Computed values

- aminated monoclinic HfO2(001), with 3.8 bridging NH2 and 3.8 bridging OH per nm², HfCl4 adsorbed on a full inhibitor layer of butanethiol (bound by BuSH + NH2* → C4H9S* + NH3; 3.8 per nm²), 1.06 nm² cell: transition-state theory on optB88-vdW//r²SCAN+rVV10 (remark: not checked against measurements; the slab has a lower form; with estimated vibrations) lg(k_des/s⁻¹), molecular desorption, T = 150 °C 12.3